According to HSE, GaPt5Zn4 (P4/mmm, tetragonal) has a density of states within about 0.2 eV of the Fermi level of 0.187 states/eV per atom.
According to HSE, CNY4(1 1 0) (Imma, orthorhombic) (film thickness 7.5 Å) has a density of states within about 0.2 eV of the Fermi level of 0.543 states/eV per atom.
At the LDA level, InSeTl(1 0 0) (C2/m, monoclinic) (film thickness 21.6 Å) shows a density of states within about 0.2 eV of the Fermi level of 0.131 states/eV per atom.
At the LDA level, the (110) surface of TaPd2Cu (P4/mmm) (4.0 Å film) shows a density of states within about 0.2 eV of the Fermi level of 0.973 states/eV per atom.
According to HSE, LaNi2Zn5 (Immm, orthorhombic) has a density of states within about 0.2 eV of the Fermi level of 0.431 states/eV per atom.
According to GGA-PBEsol, FeSc4Te(0 1 0) (C2/c, monoclinic) (film thickness 12.1 Å) has a density of states within about 0.2 eV of the Fermi level of 1.250 states/eV per atom.
At the BEEF-vdW level, a (110) film of Ag3CuAl2 (about 9 Å thick (on the ordered crystal's own axes)) (remark: doubtful) shows a density of states within about 0.2 eV of the Fermi level of 0.316 states/eV per atom.
At the GGA-PBEsol level, AlCoMnPt(1 1 0) (F-43m, cubic) (film thickness 4.2 Å) shows a density of states within about 0.2 eV of the Fermi level of 0.711 states/eV per atom and a largest spin moment on one atom of 3.619 μB.
According to GGA-PBEsol, the (11-20) surface of V2CS (R-3m) (4.6 Å film) has a density of states within about 0.2 eV of the Fermi level of 0.783 states/eV per atom.
According to LDA, Ga2YZn4(1 1 0) (Cmmm, orthorhombic) (film thickness 11.6 Å) has a density of states within about 0.2 eV of the Fermi level of 0.354 states/eV per atom.
At the rMS-RPBEl level, the (100) surface of Ca2Pd2Ge (C2/c) (9.4 Å film) shows a density of states within about 0.2 eV of the Fermi level of 0.447 states/eV per atom.
According to r²SCAN, Rh2SnY(10-10) (P63/mmc, hexagonal) (film thickness 11.5 Å) has a density of states within about 0.2 eV of the Fermi level of 0.644 states/eV per atom.